the scandium aluminum nitride Sc2AlN3 (#139) was studied in DFT-HSE06, where its calculated lowest direct band-gap energy E_dir equals 1.465 eV.
Within DFT-HSE06, the lead zinc tin sulfide Pb2ZnSn2S5 (#166) (remark: doubtful: it includes the strain energy of another functional's geometry) is found to have a ΔE_f of -0.45 eV atom⁻¹.
Ga4PAsSb2 (#115) (lattice fixed to that of In4PAsSb2) was studied in DFT (LDA) (remark: without LO-TO splitting), where its maximum zone-center phonon frequency (no LO-TO splitting) equals 261 cm-1.
Within r2SCAN0, the sodium lithium aluminum fluoride NaLi2AlF6 (#148) is found to have a calculated lowest direct band-gap energy E_dir of 11.67 eV.
Within DFT (LDA), Ti3Mo2Ni (P4/mmm) (on the lattice of Ti3Mo2Al) is found to have a D(E) averaged from about 0.2 eV below to about 0.2 eV above E_F of 1.067 states/eV per atom.
Within SCAN, SnSbTe3 (P21/m) (on the lattice of GeSbTe3) is found to have a calculated E_g of 0.00 eV.
Within DFT-PBEsol, MnPt7 (Fm-3m) (remark: not the ground state) is found to have a wavenumber of the lowest-lying optical phonon at the Brillouin zone centre (negative if imaginary) of 84.55 cm-1.
inverse perovskite La3InO was studied in DFT-PBEsol, where its ΔE_f equals -1.49 eV atom⁻¹.
Within MACE-MPA-0+D3(BJ) (machine-learned potential), Hf2TiSiC4 (#156) (remark: doubtful: it relaxed to a cell whose proportions differ from the given one's by over 8%) is found to have a ΔE_f of -0.12 eV atom⁻¹.
CsRbOsO2F4 (#8) (biaxially strained by +3% in the (001) plane, cell otherwise fixed) was studied in DFT-PBEsol (remark: without LO-TO splitting), where its maximum zone-center phonon frequency (no LO-TO splitting) equals 927 cm-1.
Within DFT-PBEsol, rock-salt calcium selenide ([111] axis strained uniaxially by +0.5%) is found to have a strain-induced change in total energy of 0.128 meV per atom and a stress along the uniaxial loading direction (positive for tension) of 0.350 GPa.
ordered Mg0.8Zn0.2Se (#160) was studied in mBEEF, where its conduction-band effective mass equals 0.23 m_e.
AgZnAsO4 (#82) (biaxially strained by +1.5% in the (001) plane, cell otherwise fixed) was studied in DFT-HSE06, where its calculated lowest direct band-gap energy E_dir equals 3.472 eV.
Within DFT-r2SCAN, the Nb-Cu compound Nb3Cu2 (#139) (lattice fixed to that of V3Cu2) (remark: doubtful) is found to have a Drude plasma frequency for light polarized along c of 5.421 eV.
Within DFT-r2SCAN, the Ta-Ni-Ga compound TaNiGa (#187) is found to have a unit cell dimension a of 4.128 Å, a c of 2.867 Å, a crystal density of 12.14 g/cm3 and an avg. NN distance r_NN of 2.516 Å.
ordered GaAs0.25Sb0.75 (#25) was studied in DFT-PBEsol, where its ΔE_f equals -0.15 eV atom⁻¹.